Within r2SCAN with HSE06 band edges, a N substitutional on O in BaSc2Si3O10 [P2_1/m, no. 11] (crystallographic site 4f, (x, y, z) = (0.46, 0.14, 0.17)) (remark: further charges may be stable) is found to have an ε(0/-) − Ev of 2.50 eV and an Ec − ε(0/-) of 4.34 eV. Within r2SCAN+rVV10, the (001) surface of LaSeCl [Pnma, no. 62] (outermost layer Se, subsurface La, from the bulk band edges) is found to have a CBM depth below vacuum of 3.72 eV.